Simulation summary

self-trapped-hole peroxide center with net charge +2 in amorphous In-Zn mixed oxide ([In]:[Zn] = 1:5), on atoms within a few Å of an O site at the top of the valence band, originally bonded to Zn at 1.97 Å, Zn at 1.98 Å, Zn at 2.09 Å, In at 2.10 Å, Fermi level at the conduction band minimum, against the perfect film; HSE06 (relaxed in HSE06) (remark: a learned potential made the glass; not checked against measurements, and a related check on crystals missed; one site in one model); defect formation energy E^f[X^q] for q = +2: 2.82 eV
Ta$_{3}$N$_{5}$ (tantalum(V) nitride) (space group #63), interstitial Ru; r2SCAN; ruthenium Bader net charge at a total defect charge of +6: 1.47 e; ruthenium Bader net charge at a total defect charge of +5: 1.40 e; ruthenium Bader net charge at a total defect charge of +4: 1.26 e; ruthenium Bader net charge at a total defect charge of +2: 0.87 e; ruthenium Bader net charge at a total defect charge of +1: 0.58 e; ruthenium Bader net charge at a total defect charge of 0: 0.33 e
amorphous In-Ga-Zn oxide (In:Ga:Zn = 1:1:2), Ga atom (bonded to 5 O; 2.29 Å from the defect) at interstitial H (charge -1; as a hydroxyl; nearest metals Ga at 2.3 Å, Zn at 2.4 Å, Zn at 2.5 Å, Zn at 2.5 Å and In at 3.1 Å); r2SCAN (remark: not checked against measurements; a learned potential made the glass; it may ionize in a larger cell; metals trap two of the electrons, and in HSE06 such forms are almost never as stable as charge +1; without the cell's charged background, about 0.2 eV higher per unit of positive charge; with the core hole its sign may differ); initial-state Ga 1s binding energy relative to the average for gallium in the defect-free film: -0.10 eV; initial-state gallium 1s core-electron binding energy minus that of the same atom without the defect: 0.27 eV
a-InGaZnO$_{4}$ model prepared by cooling at 270 K/ps, O atom (bonded to 3 Ga; 2.68 Å from the defect) at interstitial H (charge -1; as H on metal; nearest metals Ga at 1.6 Å, Ga at 2.3 Å, In at 2.5 Å, Ga at 3.0 Å and Ga at 3.2 Å); HSE06 on r2SCAN geometries (remark: such values missed their lab check; a learned potential made the glass; usually not the lowest form at this charge); NQCC C_Q for ¹⁷O: 6.86 MHz
bulk crystalline HfF$_{4}$ (space group C2/c), etch reaction HfF4(s) + CH3CN(g) → HfF4(CH3CN)(g); rev-vdW-DF2//r2SCAN+rVV10 (remark: only r2SCAN+rVV10 has a lab check's verdict); overall reaction energy, normalized per atom removed: 1.23 eV
antipolar orthorhombic Pbca ZrO$_{2}$ with a barium cation fraction of 3.12% and a compensating oxygen-vacancy concentration of 1.56% of O sites, Zr$_{31}$BaO$_{63}$ SQS supercell, one configuration, matched to the polar phase's (111) plane at +3% biaxial strain, own lowest-energy orientation; HSE06 on r2SCAN+rVV10 geometries (remark: not checked against measurements); offset of the highest occupied level from that of the polar Pca2_1 film, aligned at the anions: -0.02 eV; ΔE$_{CBM}$ vs polar Pca21 film (anion alignment): -0.13 eV
Si(100)(2×1)-H, one H atop each dimer atom, etch step H2O2(g) → H2O (near the surface, with no covalent bond to it) + O (on its neighbour Si and a further Si), with the surface's Si-Si parted (the first reaction of H2O2 near the Si-Si back bond of (*Ge)(*Si)(*SiH)SiH; Ge in place of one of the site's Si neighbours), periodic surface cell, 1.18 nm² in area; transition-state theory on rev-vdW-DF2//r2SCAN+rVV10 (remark: r2SCAN+rVV10 missed its lab check on barriers; another bond may react more easily); log10(rate/s⁻¹) per free site, from the gas at 1 Torr and 25 °C: -3.4; log10(rate/s⁻¹) per free site, from the gas at 1 Torr and 250 °C: -1.0; log10(rate/s⁻¹) per free site, from the gas at 1 Torr and 600 °C: 0.5; base-10 logarithm of the forward rate constant in s⁻¹ at 25 °C, with the adsorbed state as the initial state: 2.8; base-10 logarithm of the forward rate constant in s⁻¹ at 250 °C, with the adsorbed state as the initial state: 6.7; base-10 logarithm of the forward rate constant in s⁻¹ at 600 °C, with the adsorbed state as the initial state: 8.8
gas-phase dissociative electron attachment e⁻ + MoCl5(SMe) → MoCl4(SMe) + Cl⁻; B2GP-PLYP-D3(BJ)//ωB97X-D3(BJ) (remark: not checked against measurements); thermochemical threshold at 0 K: -2.46 eV
Al$_{3}$Ni$_{2}$La (space group #63), r2SCAN-relaxed structure, c < b < a; PBEsol; average Fermi velocity: 4.03 ×10⁵ m/s
Ge$_{4}$Se$_{3}$S (space group #2), As dopant on a Ge site, ordered alloy, 2i site coordinated by 1 S and 2 Se, mean distance 2.53 Å; r2SCAN+rVV10 with HSE06 band edges (remark: this method missed its lab check); transition level (-/+) above E$_{v}$: 0.88 eV; transition level (-/+) below E$_{c}$: 0.58 eV
H-covered Si0.75Ge0.25(001)-2×1, strained to the lattice of Si (−1.0%), reaction Si2H6(g) + H* → SiH3* + SiH4(g) (exchange with a surface group; the molecule's Si atom gives one of its own H atoms to the leaving group, and takes the surface's) at a surface Si atom, 2.36 nm² cell; transition-state theory on ωB97M-V//r2SCAN+rVV10 (remark: not checked against measurements; one random arrangement of the alloy); log10(rate/s⁻¹) per free site from the gas at 1 Torr, 400 °C: -8.9; log10(rate/s⁻¹) per free site from the gas at 1 Torr, 600 °C: -6.2; log10(rate/s⁻¹) per free site from the gas at 1 Torr, 800 °C: -4.5; log10(rate/s⁻¹) per free site from the gas at 1 Torr, 1000 °C: -3.3; base-10 logarithm of the rate constant (s⁻¹) at 400 °C, with the adsorbed state as the initial state: -1.7; base-10 logarithm of the rate constant (s⁻¹) at 600 °C, with the adsorbed state as the initial state: 1.6
the reactant complex of the gas-phase addition VOCl3 + N2H4 → V(NH2NH)(OH)Cl3, singlet; ωB97X-D3(BJ); length of the H–N bond that is cleaved in the reaction: 1.02 Å; Mayer bond order of the reaction's scissile H–N bond: 0.98; V–N separation for the bond created by the reaction: 2.18 Å; bond order (Mayer) of the V–N bond formed on going from reactants to products: 0.60; H–O separation for the bond created by the reaction: 2.67 Å; bond order (Mayer) of the H–O bond formed on going from reactants to products: 0.00
the gas-phase reaction MoCl5 + cyclo[NHSiH2NHSiH2] → Mo(NHSiH2NHSiH2Cl)Cl4, second reactant: a molecular model of a silazane ring of two Si; surface modeled: silicon nitride; transition-state theory with Eckart tunneling on PW6B95-D3(BJ)//ωB97X-D3(BJ) (remark: not checked against measurements; a structure keeps a stray imaginary mode; overstated, as the saddle lies below the reactants); log₁₀[k$_{∞}$(100 °C)/(cm³ molec⁻¹ s⁻¹)]: -9.6; log₁₀[k$_{∞}$(200 °C)/(cm³ molec⁻¹ s⁻¹)]: -10.3; log₁₀[k$_{∞}$(300 °C)/(cm³ molec⁻¹ s⁻¹)]: -11.2; log₁₀[k$_{∞}$(400 °C)/(cm³ molec⁻¹ s⁻¹)]: -11.9
5-layer stack of MoS2 in AbA BcB CbC AcA CbC stacking, registry given bottom first, anions in caps; rev-vdW-DF2 (remark: not checked against measurements); valence band edge referenced to the upper vacuum level: -5.552 eV; CBM vs. vacuum (top surface): -4.605 eV
titanium-doped HfO$_{2}$, antipolar orthorhombic phase (Pbca), dopant concentration 6.25% of cation sites, no applied stress, one SQS realization with cell contents Hf$_{30}$Ti$_{2}$O$_{64}$; PBEsol (remark: not checked against measurements); shortest edge length of the pseudo-cubic unit cell: 4.972 Å; intermediate axis length of the pseudocubic unit cell: 5.031 Å; longest pseudocubic lattice constant: 5.202 Å
4H-silicon carbide (space group #186), C vacancy next to a C vacancy, 4H polytype, charge +1, spin 1/2, on the hexagonal site of C and the quasi-cubic site of C, about Cs symmetry, nucleus: Si with 4 C at 1.88 to 1.92 Å, 3.09 Å from the atom with the most spin, mean of 2 alike; HSE06 (remark: the isotropic part lacks core polarization); smallest-magnitude principal value of the ²⁹Si hyperfine tensor: -6.67 MHz; intermediate-magnitude principal value of the ²⁹Si hyperfine tensor: -6.72 MHz; largest-magnitude principal value of the ²⁹Si hyperfine tensor: -9.66 MHz